Calculated properties

r2SCAN+rVV10 run on Ga5AlP5As in P3m1 finished: E_f = -0.51 eV/atom
SCAN run on BiScO3 in R3c (remark: doubtful: it includes the strain energy of another functional's geometry) finished: E_f = -2.54 eV/atom
DFT (PBEsol) run on Al3P2As in Imm2 finished: E_f = -0.53 eV/atom
DFT (PBEsol) run on phi-AgIn2 finished: E_f = -0.05 eV/atom
TPSS run on LiYS2 in I41/amd (remark: doubtful: it includes the strain energy of another functional's geometry) finished: E_f = -1.95 eV/atom
DFT (PBEsol) run on HfPd2O6 in P-31m finished: E_f = -1.41 eV/atom
DFT (PBEsol) run on SrAu3Ga2 in P6/mmm finished: E_f = -0.48 eV/atom
DFT (r2SCAN) run on TaNbFe in Imma finished: E_f = 0.18 eV/atom
optB88-vdW run on Nb4Rh4SbAs3 in P-43m finished: E_f = -0.31 eV/atom
PET-OMat-S (machine-learned potential) run on TiHg2Cu3 in P-3m1 finished: E_f = 0.13 eV/atom
r2SCAN+D3(BJ) run on RhClI2 in C2/m finished: E_f = -0.71 eV/atom
PET-OMAD-S (machine-learned potential) run on Cd5HgZn2S8 in P3m1 finished: E_f = -0.60 eV/atom
DFT (r2SCAN) run on V6N in P-31m finished: E_f = -0.32 eV/atom
DFT-LDA run on InGa5Te4 in Cm finished: E_f = -0.18 eV/atom
DFT (r2SCAN) run on Mg3YCu4 in P4/mmm finished: E_f = -0.07 eV/atom
DFT (r2SCAN) run on K2Te in P4/nmm finished: E_f = -1.17 eV/atom